DFT results

Within r2SCAN, an ordered alloy with As substituting for 1 of 16 Ru atoms in ruthenium (Ru) (No. 194) (neutral Ru15As cell of symmetry P-6m2, in tension along [0001], other stresses relaxed) (remark: run without spin, though a magnetic state lies lower at the highest stress) is found to have a lateral strain ε_lat normal to the plane containing the load axis and [21̄1̄0] at 1% longitudinal tensile strain of -0.3 %, a lateral strain ε_lat normal to the plane containing the load axis and [21̄1̄0] at 2.5% longitudinal tensile strain of -0.6 %, a lateral strain ε_lat normal to the plane containing the load axis and [21̄1̄0] at 5% longitudinal tensile strain of -1.1 %, a lateral strain ε_lat normal to the plane containing the load axis and [21̄1̄0] at 7.5% longitudinal tensile strain of -1.6 %, a lateral strain ε_lat normal to the plane containing the load axis and [21̄1̄0] at 8.8% longitudinal tensile strain of -1.8 % and a lateral strain ε_lat normal to the plane containing the load axis and [21̄1̄0] at 10% longitudinal tensile strain of -2.0 %.
An ordered alloy with Mn substituting for 1 of 8 In atoms in indium phosphide (InP) (No. 216) (neutral In7MnP8 cell of symmetry F-43m, in tension along [111], other stresses relaxed) was studied in r2SCAN, where its lateral strain ε_lat normal to the plane containing the load axis and [11̄0] at 1% longitudinal tensile strain equals -0.3 %, its lateral strain ε_lat normal to the plane containing the load axis and [11̄0] at 2.5% longitudinal tensile strain equals -0.6 %, its lateral strain ε_lat normal to the plane containing the load axis and [11̄0] at 5% longitudinal tensile strain equals -1.2 %, its lateral strain ε_lat normal to the plane containing the load axis and [11̄0] at 7.5% longitudinal tensile strain equals -1.8 %, its lateral strain ε_lat normal to the plane containing the load axis and [11̄0] at 10% longitudinal tensile strain equals -2.2 % and its lateral strain ε_lat normal to the plane containing the load axis and [11̄0] at 12.5% longitudinal tensile strain equals -2.5 %.
An ordered alloy with W substituting for 1 of 16 Mo atoms in molybdenum (Mo) (No. 229) (neutral Mo15W cell of symmetry Pm-3m, in tension along [100], other stresses relaxed) was studied in r2SCAN, where its lateral strain ε_lat parallel to [010] at 15% axial extension equals -4.1 %.
Within r2SCAN, an ordered alloy with In on 1 of 16 W sites in W (Im-3m) (neutral W15In cell of symmetry Pm-3m, in tension along [100], other stresses relaxed) is found to have a lateral strain ε_lat parallel to [010] at 1% axial extension of -0.3 %, a lateral strain ε_lat parallel to [010] at 2.5% axial extension of -0.7 %, a lateral strain ε_lat parallel to [010] at 5% axial extension of -1.4 %, a lateral strain ε_lat parallel to [010] at 7.5% axial extension of -2.2 %, a lateral strain ε_lat parallel to [010] at 10% axial extension of -3.0 % and a lateral strain ε_lat parallel to [010] at 12.5% axial extension of -3.9 %.
Within r2SCAN, zirconium nitride (ZrN) (No. 225) (under a constant hydrostatic tension of 2 GPa, in tension along [111], other stresses relaxed, stress and strain counted from the hydrostatic state) is found to have a lateral strain ε_lat normal to the plane containing the load axis and [11̄0] at 15% longitudinal tensile strain of -3.1 % and a lateral strain ε_lat normal to the plane containing the load axis and [11̄0] at 17.5% longitudinal tensile strain of -3.4 %.
Within r2SCAN, GaN (F-43m) (in tension along [110], other stresses relaxed) is found to have a lateral strain ε_lat parallel to [001] at 15% axial extension of -9.9 %, a lateral strain ε_lat parallel to [001] at 17.5% axial extension of -11.7 %, a lateral strain ε_lat parallel to [001] at 20% axial extension of -13.6 %, a lateral strain ε_lat parallel to [001] at 22.5% axial extension of -15.4 %, a lateral strain ε_lat parallel to [001] at 25% axial extension of -17.2 % and a lateral strain ε_lat parallel to [001] at 27.5% axial extension of -19.0 %.
Within r2SCAN, CaO (Fm-3m) (in tension along [111], other stresses relaxed) is found to have a lateral strain ε_lat normal to the plane containing the load axis and [11̄0] at 15% longitudinal tensile strain of -1.8 % and a lateral strain ε_lat normal to the plane containing the load axis and [11̄0] at 17.5% longitudinal tensile strain of -1.9 %.
zirconium trialuminide (ZrAl₃) (No. 139) (D023 structure, in tension along [001], other stresses relaxed) was studied in r2SCAN, where its lateral strain ε_lat normal to the plane containing the load axis and [100] at 1% longitudinal tensile strain equals -0.2 %, its lateral strain ε_lat normal to the plane containing the load axis and [100] at 2.5% longitudinal tensile strain equals -0.4 %, its lateral strain ε_lat normal to the plane containing the load axis and [100] at 5% longitudinal tensile strain equals -0.7 %, its lateral strain ε_lat normal to the plane containing the load axis and [100] at 7.5% longitudinal tensile strain equals -0.9 %, its lateral strain ε_lat normal to the plane containing the load axis and [100] at 10% longitudinal tensile strain equals -1.1 % and its lateral strain ε_lat normal to the plane containing the load axis and [100] at 12.5% longitudinal tensile strain equals -1.3 %.
gallium antimonide (GaSb) (No. 216) (in compression along [110], other stresses relaxed) was studied in r2SCAN, where its transverse strain perpendicular to the loading direction and to [001] at 12% compressive strain equals 0.9 %, its transverse strain perpendicular to the loading direction and to [001] at 14% compressive strain equals 1.5 %, its transverse strain perpendicular to the loading direction and to [001] at 14.6% compressive strain equals 2.2 % and its transverse strain perpendicular to the loading direction and to [001] at 16% compressive strain equals 4.1 %.
boron nitride (BN) (No. 194) (layered hexagonal structure, in tension along [2-1-10], other stresses relaxed) was studied in r²SCAN+rVV10 (remark: past the first instability in r2SCAN+rVV10), where its lateral strain ε_lat normal to the plane containing the load axis and [0001] at 40% longitudinal tensile strain equals -4.8 %.
Within r2SCAN, aluminum phosphide (AlP) (No. 216) (in tension along [111], other stresses relaxed) is found to have a lateral strain ε_lat normal to the plane containing the load axis and [11̄0] at 15% longitudinal tensile strain of -1.8 %, a lateral strain ε_lat normal to the plane containing the load axis and [11̄0] at 17.5% longitudinal tensile strain of -1.9 % and a lateral strain ε_lat normal to the plane containing the load axis and [11̄0] at 20% longitudinal tensile strain of -1.8 %.
Within r2SCAN, cadmium selenide (CdSe) (No. 216) (in tension along [100], other stresses relaxed) is found to have a lateral strain ε_lat parallel to [010] at 15% axial extension of -5.7 %, a lateral strain ε_lat parallel to [010] at 17.5% axial extension of -6.5 %, a lateral strain ε_lat parallel to [010] at 20% axial extension of -7.3 %, a lateral strain ε_lat parallel to [010] at 22.5% axial extension of -7.9 % and a lateral strain ε_lat parallel to [010] at 25% axial extension of -8.6 %.